{"formula": "elemental ruthenium", "sg": "P6_3/mmc, #194", "case": "W impurity on the (0001) surface, close-packed A step with fourfold microfacet, stepped (01-19) without reconstruction (A and B steps alternate, average terrace width 10.5 Å), step-attached W_ad, 8.1 Å of step per adatom", "xc": "DFT-PBEsol", "W site moment, m(W) [Bohr magnetons]": 0.0}
{"formula": "thallium-doped diamond (Fd-3m, 1.56% of C sites substituted, 2.8×10²¹ cm⁻³)", "case": "neutral dopants in a periodic supercell, undoped r2SCAN lattice parameters, without SOC", "xc": "HSE06 on r2SCAN geometries", "remark": "not checked against measurements", "theoretical undoped band-gap energy Eg0 [eV]": 5.295}
{"formula": "(0001) surface of β-Si3N4 covered with NH2 (6.0 nm⁻²) and NH (6.0 nm⁻²)", "case": "reaction N-H* + SiHMe(OEt)2 → N-SiHMe(OEt)* + EtOH (first ligand exchange), A_cell = 1.50 nm²", "xc": "r2SCAN+rVV10", "length of the newly formed Si–N bond in the product [angstrom]": 1.70}
{"formula": "Ir(Me-amd)(CO)2 adsorbed on Ir(111) precovered with 23.0 B per nm²", "case": "1.61 nm² cell, Me-amd: N,N'-dimethylacetamidinate", "xc": "rev-vdW-DF2", "remark": "this method missed its lab check on clean surfaces; the layer has a lower arrangement that the search missed; the search may have missed a lower arrangement of the layer", "E_ads (negative if bound) [eV]": -3.14}
{"formula": "amorphous Ga-Zn oxide (Ga:Zn = 2:1)", "case": "Zn atom (bonded to 4 O at 1.93 to 2.03 Å), defect-free, quenched sample 4", "xc": "r2SCAN with semicore states", "remark": "such values missed their lab check; a learned potential made the glass", "⁶⁷Zn quadrupole coupling constant (C_Q) [MHz]": -15.8}
{"formula": "reaction Si2H6* → 2 SiH3* on Si-terminated NiSi2(111) precovered with 15.6 Ni per nm²", "case": "slab cell with a surface area of 1.15 nm²", "xc": "r2SCAN+rVV10//rev-vdW-DF2", "remark": "not checked against measurements; the surface itself rearranges; an adsorbate has partly split", "reaction energy relative to isolated adsorbed species, without coadsorbate interactions [eV]": -1.05}
{"formula": "zirconium(IV) carbide", "sg": "Fm-3m, #225", "case": "Au diffusion via vacancies, on the C sublattice, in a pair with one C vacancy", "xc": "RPBE on r2SCAN geometries", "remark": "the same calculation in r2SCAN missed its lab check", "diffusion activation energy at constant vacancy concentration [eV]": 3.11}
{"formula": "a-InGaZnO (In:Ga:Zn = 2:3:1)", "case": "O atom (neighbours Zn at 1.96 Å (which has 4 O), In at 2.11 Å (5 O), In at 2.23 Å (6 O), In at 2.46 Å (5 O); 2.14 Å from the defect) at an O vacancy (charge +2; the missing O was bonded to 2 In and 1 Ga; nearest metals In at 1.7 Å, Ga at 2.1 Å, In at 2.5 Å, Ga at 2.8 Å and Zn at 3.0 Å), spectral broadening 1 eV, measured ZnO peak used as the energy calibration standard", "xc": "r2SCAN with half a core hole", "remark": "such values missed their lab check; a learned potential made the glass; includes a lasting rearrangement of the glass", "oxygen K-edge photoabsorption onset (defined by σ reaching 0.25 Mb) [eV]": 531.32, "intensity-weighted mean energy of the O K-edge absorption (528–548 eV) [eV]": 538.16, "oxygen K-edge absorption peak energy (1st of 2 peaks) [eV]": 532.7, "O K-edge photoabsorption peak location (no. 2 of 2) [eV]": 538.4}
{"formula": "a-SiBCN (8 at.% H, Si28B24N54C8H10 supercell)", "case": "reaction Si-C + CH3OH → Si-OCH3 + H-C of one molecule with one Si-C bond, single site selected for low ETS, d(Si–C) = 1.82 Å, attacked Si bonded to 3 N + 1 C, leaving C to 1 B + 2 Si at θ = 106°, 133° from this bond", "xc": "transition-state theory on r2SCAN+rVV10", "remark": "not checked against measurements; the glass is a bond-switching model; other bonds change too; this glass's gap and easiest reactions may be those of defects; may be several orders of magnitude too high; the attacked bond doesn't fully break; no tunnelling or back reaction", "log10(k/s⁻¹) at 25 °C, with the molecule already next to the bond": 2.1}
{"formula": "amorphous InGaZnO4 with 6.9 OH per nm²", "case": "N atom (in C12H29N3Ta; bonded to 2 C and Ta) of the adsorbed product of the step O-H* + Ta(NtBu)(NEt2)3 → O-Ta(NtBu)(NEt2)2* + HNEt2, coverage 0.86 per nm²", "xc": "HSE06 ΔSCF on r2SCAN+rVV10 geometries", "remark": "its lab check passed, but had no case like this; one small patch, and a learned potential made the glass; the surface is metastable, as it has a lower form; the product may have lower forms", "N 1s binding energy (referenced to the vacuum level of the adsorbate-free surface, calibrated to one measured line) [eV]": 402.29}
{"formula": "an extra Y atom in amorphous Mo2C", "case": "relaxed from the largest voids, mean over sites", "xc": "RPBE on r2SCAN geometries", "remark": "the same calculation in r2SCAN missed its lab check; a learned potential made the glass; single hops understate the barrier to diffusion", "migration barrier of the lowest-energy single hop, relative to its starting site [eV]": 4.29, "solution energy at the saddle point of the lowest-barrier hop, relative to bulk Y [eV]": 5.21}
{"formula": "(Sc, Mo)-codoped t-ZrO2 (P42/nmc) with dopants on 12.5% and 6.25% of cation sites, respectively", "case": "relaxed lattice parameters and positions (zero stress), one Zr26Sc4Mo2O64 SQS, no configurational averaging", "xc": "HSE06 on r2SCAN+rVV10 geometries", "remark": "not checked against measurements", "theoretical band-gap energy (counting any defect levels) [eV]": 3.63}
{"formula": "reaction Co(tmeda)* → Co(CH3N(CH2)CH2CH2N(CH3)CH3)* + H* on Al/Co-terminated CoAl(110) precovered with 5.5 AlCl per nm²", "case": "0.91 nm² cell, tmeda: tetramethylethylenediamine", "xc": "optB88-vdW//rev-vdW-DF2", "remark": "this method puts whole depositions too far uphill; an adsorbed state may be short-lived", "reaction energy relative to isolated adsorbed species, without coadsorbate interactions [eV]": 0.23}
{"formula": "one Ta adatom on freestanding perfect 1H-WSe2 monolayer with the in-plane lattice expanded by 4% biaxially", "xc": "rev-vdW-DF2 on r2SCAN+rVV10 geometries", "remark": "the same calculation in r2SCAN+rVV10 missed its lab check", "adsorption energy at the most stable site, relative to the isolated atom (positive = bound) [eV]": 5.70}
{"formula": "titanium monosilicide", "sg": "Pnma, #62", "case": "I(i) center, host Si forced off its site and replaced there by I, exposed to 1 bar HI + 1 bar H2, compound formation suppressed", "xc": "RPBE on rescaled r2SCAN geometries", "remark": "not checked against measurements; the lowest interstitial has a host atom off its site, which may take a high barrier to reach; in the undisturbed crystal it would dissolve less, bind to vacancies much more strongly and perhaps move faster; the small cell strains the interstitial, raising its energy", "common logarithm of the equilibrium I-to-host atom ratio in solid solution at 100 °C": -115.1, "common logarithm of the equilibrium I-to-host atom ratio in solid solution at 400 °C": -66.2, "common logarithm of the equilibrium I-to-host atom ratio in solid solution at 800 °C": -43.4}
{"formula": "the gas-phase protolysis SiHCl3 + PH3 → PH2SiCl3 + H2", "xc": "transition-state theory with Eckart tunneling on ωB97M-V//ωB97X-D3(BJ)", "remark": "this method missed its lab check on rates", "decadic logarithm of the fraction of reactive collisions in the infinite-pressure limit at 100 °C": -36.9, "decadic logarithm of the fraction of reactive collisions in the infinite-pressure limit at 200 °C": -30.4, "decadic logarithm of the fraction of reactive collisions in the infinite-pressure limit at 300 °C": -25.9, "decadic logarithm of the fraction of reactive collisions in the infinite-pressure limit at 400 °C": -22.6}
{"formula": "elemental silicon", "sg": "Fd-3m, #227", "case": "Co_i at the core of the undissociated screw dislocation, Burgers vector 1/2⟨110⟩, line along ⟨110⟩, core structure: glide set, reconstructed with a double period, one defect per 15.4 Å of line", "xc": "dielectric-dependent r2SCAN hybrid on r2SCAN geometries", "remark": "the same calculation in r2SCAN missed its lab check; for the charge and state that HSE06 prefers; the clean core has a lower form, which was corrected for", "defect–dislocation binding energy for q = +1, positive for attraction [eV]": 0.08}
{"formula": "bare m-ZrO2(-111) surface", "case": "C atom (bonded to 3 H and C; one of 4 alike) of intact adsorbed Si(OEt)4, adsorption density 0.75 nm⁻²", "xc": "HSE06 ΔSCF on r2SCAN+rVV10 geometries", "remark": "not checked against measurements", "C 1s XPS binding-energy shift relative to C bonded to 3 H and C in gaseous TEOS [eV]": -0.16}
{"formula": "Sn3/Pt(111)", "case": "lowest-energy structure found, unreacted with the surface", "xc": "DFT-PBEsol", "remark": "the same calculation in r2SCAN+rVV10 missed its lab check", "per-atom dissociation energy of the supported cluster into isolated adatoms [eV]": -0.18, "E_(N−1) + E1 − EN (adsorbed clusters and isolated adatom) [eV]": -0.31}
{"formula": "Ni(PF3)4 adsorbed on Ni/Si-terminated NiSi(111) precovered with 3.9 I per nm²", "case": "1.54 nm² cell", "xc": "r2SCAN+rVV10//rev-vdW-DF2", "remark": "the same calculation in rev-vdW-DF2 missed its lab check on clean surfaces", "E_ads (negative if bound) [eV]": -0.66, "ΔΔE_ads vs. clean surface (positive = weaker binding) [eV]": -0.03}
{"formula": "gaseous IrCp(py)", "case": "name: (cyclopentadienyl)(pyridine)iridium", "xc": "binary-encounter-Bethe (BEB) theory on G0W0 levels//ωB97X-D3(BJ)", "remark": "not checked against measurements", "electron-impact TICS at 50 eV [Å²]": 32.5, "electron-impact TICS at 70 eV [Å²]": 34.0, "electron-impact TICS at 100 eV [Å²]": 32.8, "electron-impact TICS at 200 eV [Å²]": 25.9, "electron-impact TICS at 500 eV [Å²]": 15.2, "electron-impact TICS at 1000 eV [Å²]": 9.17}
{"formula": "extra Ni atom in densified amorphous SiO2", "case": "most stable site in each amorphous cell, cell-averaged", "xc": "DD-PBE0 on r2SCAN geometries", "remark": "not checked against measurements; the glass is a bond-switching model", "transition level ε(+2/+1) measured from the VBM [eV]": 4.75}
{"formula": "Ru2Al3", "sg": "I4/mmm", "case": "B trapped at a vacancy of Ru, B next to 4 Ru and 1 Al, one Al atom moved from its own site to a site of Ru", "xc": "DFT-r2SCAN", "minimum B-Ru distance [angstrom]": 2.13, "minimum B-Al distance [angstrom]": 2.21, "off-centre distance of boron from the closest ideal aluminum site (vacated) [angstrom]": 0.71}
{"formula": "α-AlF3(01-12) at its fivefold site", "case": "ligand transfer F* + NbCl5 → Cl* + NbFCl4, which hands Cl to a top Al atom (originally bonded to 5 F), 1.92 nm² cell", "xc": "HSE06-D3(BJ)//r2SCAN+rVV10", "remark": "not checked against measurements", "E_ads of the reactant prior to reaction (more negative = stronger binding) [eV]": -1.68}
{"formula": "CH3C(C)CH2 on Al-terminated ZrAl3(110) with the ZrAl₃-type (D0₂₃) structure", "xc": "rev-vdW-DF2", "net Bader charge of the adsorbate [e]": -2.20, "change in work function due to adsorption of one adsorbate per 1.47 nm² [eV]": -0.14, "ω_max of the adsorbate (harmonic) [1/cm]": 3005}
{"formula": "Al3Ta growth by thermal ALD on aluminum-terminated Al3Ta(110) from Ta(CH3O)5, then the aluminum precursor Al(N(CH3)2)3 and finally H2", "case": "doses: 10 Pa for 2 s then 100 Pa for 10 s then 100 Pa for 10 s, with 5 s purges", "xc": "a mean-field microkinetic model on rev-vdW-DF2 (worse than guessing on published processes)", "remark": "this model missed its lab check; the model has no sink for the precursor's carbon, so any that stays limits growth; saturation is unsure, as dense layers rebuild the surface; by-products leave only because the model's crowding weakens their binding; growth, off the film's composition, with solid TaC favoured; the co-reactant alone keeps depositing its own metal; the cycles swing, perhaps falsely, and their mean is taken", "net Ta growth per cycle at 300 °C [atoms/nm²]": 0.20}
{"formula": "diamond-cubic Ge", "sg": "Fd-3m", "case": "vacancy of Ge next to interstitial O, net spin 1 μB at charge -1 and 0 μB at charge -2", "xc": "DFT-r2SCAN", "remark": "such values missed their lab check", "photoluminescence linewidth at 0 K for recombination of a valence-band hole with the defect in charge state -2 [eV]": 0.08}
{"formula": "corundum-type gallium sesquioxide", "case": "La(Ga) center, neutral charge state, relaxed off-site La configuration", "xc": "DFT-r2SCAN", "on-site force constant of La along the softest direction [eV/Å²]": 11.5, "on-site IFC of La (intermediate axis) [eV/Å²]": 26.7, "on-site spring constant k_max of lanthanum in the direction of greatest stiffness [eV/Å²]": 26.7}
{"formula": "P21/c monoclinic phase of HfO2 with Sc dopants on 12.5% of cation sites and W co-dopants on 6.25%", "case": "relaxed lattice parameters and positions (zero stress), one Hf26Sc4W2O64 SQS, no configurational averaging", "xc": "DFT-HSE06", "remark": "not checked against measurements", "shortest lattice parameter of the pseudocubic cell [angstrom]": 5.109, "pseudocubic lattice parameter bpc, with apc ≤ bpc ≤ cpc [angstrom]": 5.155, "maximum pseudocubic lattice parameter [angstrom]": 5.289}
{"formula": "a-HfO2/a-SiO2 stack", "case": "O atom (bonded to 1 Si at 1.67 Å and 2 Hf at 2.03 to 2.25 Å; 2.9 Å from the defect's centre; 0.2 Å into the amorphous SiO2 from the interface) at an O vacancy with added F (charge +1; 1.2 Å into the amorphous HfO2 from the interface) in a stack", "xc": "DFT-HSE06", "remark": "one small model of the interface; includes a wider rearrangement of the stack", "IAO partial charge on O in the ground state [e]": -0.83}
{"formula": "fluorine atom adsorbed on the Si/Ti termination of Ti5Si3(0001)", "case": "F coverage 4.2 atoms/nm² (2 per cell), most weakly bound adatom at its most stable site, the rest staying adsorbed", "xc": "rev-vdW-DF2", "largest atomic displacement in the host lattice caused by all the cell's fluorine atoms together [angstrom]": 0.47, "substrate deformation energy per supercell caused by all its F atoms [eV]": 0.63}
{"formula": "hydroxylated monoclinic HfO2(001), with 7.6 bridging OH per nm²", "case": "surface O atom (bonded to 2 Hf; 0.7 Å below the adsorbate-free surface's top heavy atom) beside the adsorbed product of the step O-H* + (O)2Hf(NEtMe)2* → (O)3Hf(NEtMe)* + HNEtMe (earlier: Hf(NEtMe)4 binds at O-H and loses NEtMe as HNEtMe, then the grafted group loses NEtMe as HNEtMe to another O-H), coverage 0.95 per nm²", "xc": "r2SCAN+rVV10", "remark": "the product may have lower forms", "bond length d(O-Hf) [angstrom]": 1.97}